First-principles data

Formula & Symmetry & Case & Functional & Result \\
\hline
delafossite-type copper tantalum nitride & - & conduction-band electrons & HSE06+SOC & peak thermoelectric power factor per relaxation time at 300 K 29 ×10¹⁰ W/(m K² s); peak thermoelectric power factor per relaxation time at 600 K 65 ×10¹⁰ W/(m K² s); peak thermoelectric power factor per relaxation time at 900 K 100 ×10¹⁰ W/(m K² s) \\
scheelite-type zirconium germanate & - & valence-band holes & HSE06+SOC & peak thermoelectric power factor per relaxation time at 300 K 25 ×10¹⁰ W/(m K² s); peak thermoelectric power factor per relaxation time at 600 K 41 ×10¹⁰ W/(m K² s); peak thermoelectric power factor per relaxation time at 900 K 47 ×10¹⁰ W/(m K² s) \\
Li₂GeO₃ (lithium metagermanate) & #36 & - & r2SCAN & mean vibrational wavenumber of the Li sublattice 419 cm⁻¹; mean vibrational wavenumber of the Ge sublattice 293 cm⁻¹; mean vibrational wavenumber of the O sublattice 465 cm⁻¹ \\
Sr₂Zn₂O₂TeS & #156 & at 300 K & r2SCAN & median group velocity of heat-carrying phonons along the direction of highest thermal conductivity 1.5 km s⁻¹; median lifetime of heat-carrying phonons along the direction of highest thermal conductivity 9.1 ps \\